DFT results

Q: What does PBEsol give for AlB2-type niobium diboride (+1.2% biaxial strain in the (10-10) plane)?
A: The electronic density of states near the Fermi level (within about 0.2 eV) is 0.353 states/eV per atom, the avg. Fermi velocity v_F is 8.004 10⁵ m/s, the energy relative to the unstrained structure is 5.117 meV per atom and the mean in-plane stress σ_∥ (positive = tensile) is 7.540 GPa.

Q: What does HSE12s give for tetragonal Ni3Pt4W [I4/mmm] (remark: doubtful: the average over energy may be far from the value at the Fermi level itself, and can even change the other way)?
A: The electronic density of states near the Fermi level (within about 0.2 eV) is 0.686 states/eV per atom.

Task: estimate the PBEsol result for orthorhombic Nb4Ta5 [Fmmm].
Answer: electronic density of states near the Fermi level (within about 0.2 eV) 1.371 states/eV per atom, Hill shear modulus 55.72 GPa, isotropic Young's modulus in the Voigt–Reuss–Hill (VRH) scheme 152.7 GPa, VRH Poisson's ratio 0.370, longitudinal acoustic velocity (polycrystalline average) 4.495 km/s and transverse wave speed c_T in a polycrystalline solid 2.041 km/s

Q: What does mBEEF give for 1T-titanium ditelluride (-2% biaxial strain in the (11-20) plane)?
A: The electronic density of states near the Fermi level (within about 0.2 eV) is 0.415 states/eV per atom and the avg. Fermi velocity v_F is 4.357 10⁵ m/s.

Q: What does HSE06 give for monoclinic ordered Ta0.3Nb0.7 [C2/m]?
A: The electronic density of states near the Fermi level (within about 0.2 eV) is 1.169 states/eV per atom.

Q: What does mBEEF give for SrNiO2 [Cmcm] (on the lattice of SrZnO2)?
A: The electronic density of states near the Fermi level (within about 0.2 eV) is 0.286 states/eV per atom, the spin polarisation in the vicinity of the Fermi level is -99.11 % and the largest on-site spin moment is 1.594 μB.

Task: estimate the r2SCAN result for monoclinic Pt5Rh2 [C2/m] (-1% uniaxial strain along [100]).
Answer: electronic density of states near the Fermi level (within about 0.2 eV) 1.773 states/eV per atom, energy relative to the unstrained structure 0.976 meV per atom and uniaxial stress (+ tensile, − compressive) -2.230 GPa

Task: estimate the r2SCAN result for monoclinic KS8 [C2/m] (at 1.5 GPa).
Answer: electronic density of states near the Fermi level (within about 0.2 eV) 0.431 states/eV per atom